DD-r2SCAN run on Si-I, substitutional Te atom, total magnetic moment 1 μB for q = +1 and 0 μB for q = 0 (remark: such barriers missed their lab check, and real ones can be far lower) finished: Marcus barrier for electron capture in charge state +1 = 0.43 eV
r2SCAN run on polar orthorhombic (Pca21) HfO2 with Si on 3.12% of the cation sites, stress-free, one quasi-random Hf31SiO64 cell, lowest unconstrained path found for polarization reversal in 32 formula units (remark: not checked against measurements) finished: ferroelectric switching barrier = 28.8 meV per formula unit
scalar-relativistic r2SCAN run on free pair of neutral argon and iron atoms, lowest-lying state found, measured from the free-atom dissociation limit (remark: not checked against measurements) finished: E_int at R = 0.2 Å = 8920.0 eV, E_int at R = 0.25 Å = 5582.8 eV, E_int at R = 0.3 Å = 3646.9 eV, E_int at R = 0.35 Å = 2452.5 eV, E_int at R = 0.4 Å = 1701.8 eV, E_int at R = 0.45 Å = 1223.1 eV
scalar-relativistic r2SCAN run on free pair of neutral carbon and strontium atoms, lowest-energy state found, ratio of the interatomic potential to the unscreened nuclear repulsion (remark: not checked against measurements) finished: screening function of the repulsive pair potential at 1.5 Å = 0.00123, screening function of the repulsive pair potential at 1.6 Å = 0.000585, screening function of the repulsive pair potential at 1.8 Å = -0.000331, screening function of the repulsive pair potential at 2 Å = -0.00107
PBEsol run on ZrO2 (polar orthorhombic, No. 29) doped with Mg and Nb on 3.12% and 6.25% of the cation sites respectively, zero pressure, one Zr29Nb2MgO64 SQS (remark: not checked against measurements) finished: a-axis lattice constant = 5.248 angstrom, unit-cell parameter b = 5.035 angstrom, unit-cell edge c = 5.060 angstrom
r2SCAN + T-matrix and Boltzmann transport run on zinc-blende InP (F-43m), interstitial O, neutral, 1e20 defects/cm³ (remark: this method missed its lab check; rough, as an atom is too loosely held to be harmonic) finished: lattice thermal conductivity κL at 300 K with the defect modeled as a massless force-constant perturbation = 25.9 W/m-K
HSE06 ΔSCF on r2SCAN+rVV10 geometries run on amorphous SiO2 with 4.1 OH per nm², Hf atom (in C8H20HfN2; bonded to 2 N, and to 2 O of the surface) of the adsorbed product of the step O-H* + O-Hf(NEt2)3* → (O)2Hf(NEt2)2* + HNEt2 (earlier: Hf(NEt2)4 binds at O-H and loses NEt2 as HNEt2), coverage 0.69 per nm² (remark: its lab check passed, but had no case like this; one small patch, and a learned potential made the glass; the surface is metastable, as it has a lower form; its calibration, in a metal, may not carry over; the product may have lower forms; less sure for a transition metal in a compound) finished: Hf 4f7/2 BE (vs. E_vac of the adsorbate-free surface, one-point calibration to experiment) = 21.02 eV
r2SCAN+rVV10 run on free-standing β-Ga2O3 (100) slab (C2/m phase) with 6 cation layers, indexed with a = 12.2 Å, b = 3.0 Å, c = 5.8 Å, (2×1) slab, each surface with 2 adsorbed NH3 per 35 Å² (remark: not checked against measurements) finished: longitudinal surface stress along the 6.08 Å edge of the surface cell (negative if compressive) = 2.22 N/m, transverse surface stress (90° to the 6.08 Å cell axis, tensile > 0) = 2.23 N/m, shear surface stress along the 6.08 Å cell edge (absolute value) = 0.01 N/m
DLPNO-CCSD(T)/CBS//B3LYP-D4 plus ωB97M-V/SMD solvation run on the aqueous cleavage of the Si-O bond of Si(CH3)(OH)2-OSiH3 (a cluster model of a low-k organosilicate) by HF with H3O⁺, 3 further explicit waters, etchant at 1 mol/L, its parts already together, associative path (remark: this method missed its lab check) finished: G(reactant complex) − G(separated reactants) at 25 °C = 29.1 kJ mol⁻¹, first transition-state Gibbs energy referenced to infinitely separated reactants (silicon–fluorine bond formation and 3 hydrogen transfers, 25 °C) = 71.8 kJ mol⁻¹, ΔG for forming the first intermediate, an adduct, from the separate reactants at 25 °C = 22.8 kJ mol⁻¹, Gibbs free energy of the second transition state (H transfer) relative to the separated reactants at 25 °C = 51.6 kJ mol⁻¹, ΔG(separated reactants → adduct Int2) at 25 °C = 46.1 kJ mol⁻¹, ΔG(separated reactants → product complex) at 25 °C = 2.8 kJ mol⁻¹
B2GP-PLYP-D3(BJ)//ωB97X-D3(BJ) run on dissociative ionization of gas-phase FeF2 by electron impact to give FeF⁺ + F + 2e⁻ (remark: not checked against measurements) finished: reaction threshold energy from thermochemistry at 0 K = 13.91 eV
r2SCAN-D4//ωB97X-D3(BJ) run on gaseous OsF6, name: osmium hexafluoride (remark: the singlet is spin-contaminated, so the true gap is probably about twice this) finished: singlet energy relative to the triplet (without ZPE) = 0.30 eV
r2SCAN run on IrSi (#62), C at a vacancy trap on the Ir sublattice, carbon with 3 Si and 1 Ir in its coordination shell finished: Bader charge on C = -2.12 e, carbon atomic volume V from Bader partitioning = 14.3 Å³
HSE06 (relaxed in HSE06) run on oxygen interstitial (O_i) in a-In-Ga-Zn-O with In:Ga:Zn = 3:2:1, peroxide when q = 0, with d(O–In) = 2.10, 2.12 Å for one O, d(O–Zn) = 2.18 Å and d(O–In) = 2.21 Å for the other (remark: a learned potential made the glass; not checked against measurements, and a related check on crystals missed; one site in one model) finished: E(-2/0) - E_VBM = 1.43 eV
HSE06 (partly with r2SCAN force constants) + T-matrix and Boltzmann transport run on α-Al2O3 (#167), Fe incorporated on the Al sublattice, charge state +2, 3 unpaired electrons, free-carrier scattering neglected, defect concentration 1 × 10²⁰ cm⁻³, T = 300 K, RTA (remark: the same calculation in r2SCAN missed its lab check on dopants that give free carriers; the defect's scattering is probably a little low; leaves out scattering by the defect's spin or reorientation) finished: phonon frequency at 50% cumulative lattice thermal conductivity = 4.3 THz, phonon MFP Λ at κ_cum/κL = 50% = 61 nm
r2SCAN run on amorphous In-Zn-O with In:Zn = 2:1, O atom (neighbours Zn at 1.97 Å (which has 4 O), In at 2.09 Å (3 O), In at 2.31 Å (6 O), In at 2.40 Å (5 O); 3.37 Å from the defect) at an O vacancy holding one H (charge 0; as H on metal; the missing O was bonded to 3 In; nearest metals In at 1.7 Å, Zn at 2.4 Å, In at 2.5 Å, Zn at 2.5 Å and Zn at 3.2 Å) (remark: a learned potential made the glass; the structure isn't a minimum in HSE06; it may ionize in a larger cell; this form is never the stable one in HSE06) finished: site-projected s spin magnetisation (PAW sphere) = 0.003 electrons, p contribution to the atom's net spin in its projector augmented-wave (PAW) sphere = 0.065 electrons
r2SCAN run on P21/c ZrO2 with 6.25% of the cations replaced by Si, epitaxially strained to the (001) plane of the polar phase at +3% biaxial strain, in its own lowest-energy orientation, single Zr30Si2O64 SQS (remark: not checked against measurements) finished: shortest pseudocubic lattice parameter = 5.133 angstrom, intermediate pseudo-cubic cell parameter = 5.211 angstrom, long-axis lattice parameter of the pseudocubic cell = 5.488 angstrom
PBEsol run on polar Pca2₁ phase of ZrO2 doped with N on 3.12% of anion sites and compensated by vacancies on 1.56% of O sites, single-domain (111)-oriented film, +2% biaxial strain, Zr32O61N2 supercell, axis 1 along the long axis, axis 3 along the polarization referenced to fluorite (remark: not checked against measurements) finished: piezoelectric tensor element e33 = -1.14 C/m2, piezoelectric tensor element e31 = -1.88 C/m2, piezoelectric tensor element e32 = -1.69 C/m2, piezoelectric tensor element e15 = -0.29 C/m2, piezoelectric tensor element e24 = 0.81 C/m2
r2SCAN run on amorphous form of InGaZnO4, O atom (bonded to 1 In, 1 Ga and 1 Zn; 3.10 Å from the defect) at an O vacancy (charge +2; the missing O was bonded to 2 In and 1 Zn; nearest metals In at 1.9 Å, In at 2.3 Å, Zn at 2.4 Å, Ga at 3.4 Å and Ga at 3.5 Å) (remark: not checked against measurements; a learned potential made the glass; includes a lasting rearrangement of the glass; without the cell's charged background, about 0.2 eV higher per unit of positive charge; with the core hole its sign may differ) finished: initial-state contribution to the O 1s binding energy shift from the average over O atoms in the defect-free film = -0.17 eV, initial-state O 1s core-level binding energy shift relative to the same atom in the defect-free structure = 0.33 eV
r2SCAN-D4//ωB97X-D3(BJ) run on dissociative electron capture by gaseous GeF2I2 to give GeFI2⁻ and atomic fluorine (remark: not checked against measurements) finished: reaction threshold energy from thermochemistry at 0 K = 1.19 eV
r2SCAN+rVV10//rev-vdW-DF2 run on dissociation of adsorbed Al(CH3)2ClI into adsorbed Al(CH3)ClI and CH3 on the Al-terminated Al3Ta(110) surface (remark: the same calculation in rev-vdW-DF2 missed its lab check; the barrier may be too low, as DFT didn't follow the whole path) finished: activation energy from the adsorbed reactant = 1.02 eV
r2SCAN run on In-Ga-Zn oxide (amorphous, 4:2:3 metal atomic ratio), Zn atom (neighbours O at 1.93, 1.95, 2.02 and 2.05 Å; nearest metal In at 3.04 Å; 2.35 Å from the defect) at interstitial H (charge +1; as a hydroxyl; nearest metals Zn at 2.4 Å, Zn at 2.5 Å, Ga at 2.6 Å, In at 2.7 Å and In at 2.8 Å) (remark: such values missed their lab check; a learned potential made the glass; the sign means little, as η is near 1) finished: ⁶⁷Zn NMR quadrupolar coupling parameter C_Q = 18.9 MHz, quadrupolar asymmetry parameter ηQ = 0.93
r2SCAN run on MgO (Fm-3m), Mn on Mg's site, in its lowest form at each charge (remark: the supercell may bias an open shell's anisotropy; not checked against measurements) finished: minimum principal component of the elastic dipole tensor, charge state +1, Fermi level at the valence band maximum (positive for expansion) = -1.1 eV, intermediate principal value of the elastic dipole tensor (positive = expansive) for charge state +1, Fermi level at the VBM = -1.1 eV, largest principal value of the elastic dipole tensor in charge state +1 with the Fermi level at the VBM (positive for lattice expansion) = 4.6 eV
PBE0-D3(BJ)//ωB97X-D3(BJ) run on W(C6H6)⁺ + C6H6 + 2e⁻ channel in electron ionization of gas-phase W(C6H6)2 (remark: not checked against measurements) finished: reaction threshold energy from thermochemistry at 0 K = 10.02 eV
ωB97M-V//ωB97X-D3(BJ) run on gaseous IrCp(SMe2), name: (cyclopentadienyl)(dimethyl sulfide)iridium (remark: a ground state's spin is unsure) finished: singlet–triplet electronic energy gap (ET − ES) = 0.04 eV